{"compound": "aqueous oxidation of the Si-H bond of Si-H at a corner of a ten-atom cage cut from silicon and capped with H, as on a (111) face (a cluster model of silicon) by peracetic acid", "system": "oxidation by a one-step mechanism, 1 mol dm⁻³ etchant, 3 explicit water molecules added", "method": "ωB97M-V/C-PCM//B3LYP-D4", "remark": "this method missed its lab check; B3LYP-D4 and ωB97M-V disagree, so the saddle may be misplaced; probably too high, as this functional overestimates saddles with a long O-O bond", "ΔG‡ at 25 °C (maximum rise in G from the reactants or any prior minimum) [kJ mol⁻¹]": 146.4, "log10 of the reaction rate per bond in 1/s from the Eyring equation at 25 °C with 1 M etchant": -12.9}
{"compound": "Sc–O bond cleavage in Sc(OH)F(H2O)-OSc(OH)2(H2O) (a cluster model of Sc2O3) by HCl in aqueous solution", "system": "3 additional explicit water molecules, 1 M preassociated etchant, incoming ligand binds to the metal first", "method": "ωB97M-V/SMD//B3LYP-D4", "remark": "this method missed its lab check; the metal has fewer neighbors than in many solids, so may react far more easily than its film; the metal may hold too few waters; ωB97M-V's barriers on metals are below measured ones; forms with a further bridge, which can be much lower, were left out", "ΔG‡ at 25 °C (maximum rise in G from the reactants or any prior minimum) [kJ mol⁻¹]": 61.1, "log10 of the per-bond transition state theory rate in s⁻¹ at 25 °C with 1 M preformed etchant complex": 2.1}
{"compound": "aqueous cleavage of the Si-O bond of Si(OH)2-O in the ring Si(OH)2O(SiH2O) (a cluster model of strained SiO2) by water", "system": "in pure water, 3 extra waters treated explicitly, associative pathway other than the most favorable one found", "method": "DLPNO-CCSD(T)/CBS//B3LYP-D4 plus ωB97M-V/SMD solvation", "remark": "this method missed its lab check", "ΔG‡ at 25 °C (maximum rise in G from the reactants or any prior minimum) [kJ mol⁻¹]": 41.1}
{"compound": "the aqueous oxidation of the Si-C bond of Si(OH)3-CH2SiH3 (a cluster model of SiC or SiCO) by H2O2", "system": "3 further explicit waters, etchant at 1 mol/L, multistep oxidation", "method": "LC-ωPBE-D3(BJ)/SMD//B3LYP-D4", "remark": "this method missed its lab check", "ΔG‡ at 25 °C (maximum rise in G from the reactants or any prior minimum) [kJ mol⁻¹]": 184.9, "log10 of the reaction rate per bond in 1/s from the Eyring equation at 25 °C with 1 M etchant": -19.6}
{"compound": "Si(CH3)3–OSiH3 + OH⁻(aq) (Si–O cleavage, low-k SiCOH cluster model)", "system": "associative attack at 1 molar etchant, with 3 more water molecules included explicitly", "method": "ωB97M-V/SMD//B3LYP-D4", "remark": "this method missed its lab check", "ΔG‡ at 25 °C (maximum rise in G from the reactants or any prior minimum) [kJ mol⁻¹]": 71.2, "log10 of the reaction rate per bond in 1/s from the Eyring equation at 25 °C with 1 M etchant": 0.3, "decimal logarithm of the second-order Eyring rate coefficient per bond in dm³ mol⁻¹ s⁻¹ at 25 °C and infinite dilution": 0.3}
{"compound": "aqueous cleavage of the P-O bond of [PH(O)2-OPH(O)2]²⁻ by water", "system": "microsolvated by 3 additional waters, in pure water, associative channel", "method": "ωB97M-V/C-PCM//B3LYP-D4", "remark": "this method missed its lab check; continuum solvation is poor at so high a charge", "ΔG‡ at 25 °C (maximum rise in G from the reactants or any prior minimum) [kJ mol⁻¹]": 128.1, "common logarithm of the transition-state theory (TST) rate per bond per second in pure water at 25 °C": -9.6}
{"compound": "HF-promoted aqueous Si–Cl hydrolysis in Si(SiH3)3–Cl (a model cluster for Si after halogen etching)", "system": "associative attack at 1 molar etchant, with 3 more water molecules included explicitly", "method": "ωB97M-V/C-PCM//B3LYP-D4", "remark": "this method missed its lab check; the vibrations don't confirm a saddle", "ΔG‡ at 25 °C (maximum rise in G from the reactants or any prior minimum) [kJ mol⁻¹]": 40.1, "log10 of the reaction rate per bond in 1/s from the Eyring equation at 25 °C with 1 M etchant": 5.8}
{"compound": "water attack facilitated by HF(aq) on the SiN_x model cluster Si(OH)3-NH2 with rupture of the Si–N bond", "system": "microsolvated by 3 extra waters, 1 mol/L etchant, associative route, not the most favorable path found", "method": "LC-ωPBE-D3(BJ)/SMD//B3LYP-D4", "remark": "this method missed its lab check; ωB97M-V's Si-N barriers are far below those from measured etch rates", "ΔG‡ at 25 °C (maximum rise in G from the reactants or any prior minimum) [kJ mol⁻¹]": 52.8}
{"compound": "the aqueous cleavage of the Si-O bond of Si(CH3)(OH)2-OSiH3 (a cluster model of a low-k organosilicate) by H3PO4 with H3O⁺", "system": "3 further explicit waters, etchant at 1 mol/L, its parts already together, associative path", "method": "LC-ωPBE-D3(BJ)/SMD//B3LYP-D4", "remark": "this method missed its lab check", "ΔG‡ at 25 °C (maximum rise in G from the reactants or any prior minimum) [kJ mol⁻¹]": 72.6, "log10 of the per-bond transition state theory rate in s⁻¹ at 25 °C with 1 M preformed etchant complex": 0.1}
{"compound": "aqueous-phase silicon–oxygen bond scission by OH⁻ in silicon oxynitride modeled as the Si(NH2)2(OH)-OSiH3 cluster", "system": "associative attack at 1 molar etchant, with 3 more water molecules included explicitly", "method": "DLPNO-CCSD(T)/CBS//B3LYP-D4 plus ωB97M-V/SMD solvation", "remark": "this method missed its lab check", "ΔG‡ at 25 °C (maximum rise in G from the reactants or any prior minimum) [kJ mol⁻¹]": 63.2, "log10 of the reaction rate per bond in 1/s from the Eyring equation at 25 °C with 1 M etchant": 1.7}
{"compound": "Si-Si bond-breaking attack of OH⁻(aq) on the SiH(OH)2-SiH3 cluster model of silicon", "system": "associative attack at 1 molar etchant, with 3 more water molecules included explicitly", "method": "ωB97M-V/SMD//B3LYP-D4", "remark": "this method missed its lab check", "ΔG‡ at 25 °C (maximum rise in G from the reactants or any prior minimum) [kJ mol⁻¹]": 38.4, "log10 of the reaction rate per bond in 1/s from the Eyring equation at 25 °C with 1 M etchant": 6.1, "decimal logarithm of the second-order Eyring rate coefficient per bond in dm³ mol⁻¹ s⁻¹ at 25 °C and infinite dilution": 7.8}
{"compound": "breaking of the Sc-O bond in a cluster model of Sc2O3, Sc(OH)2(H2O)-OSc(OH)2(H2O), on reaction with HF2⁻ in the aqueous phase", "system": "+3 explicit H₂O, c(etchant) = 1 mol/L, metal first coordinates the entering group, alternative to the most favorable path found", "method": "ωB97M-V/SMD//B3LYP-D4", "remark": "this method missed its lab check; the metal has fewer neighbors than in many solids, so may react far more easily than its film; the metal may hold too few waters; ωB97M-V's barriers on metals are below measured ones; forms with a further bridge, which can be much lower, were left out", "ΔG‡ at 25 °C (maximum rise in G from the reactants or any prior minimum) [kJ mol⁻¹]": 56.8}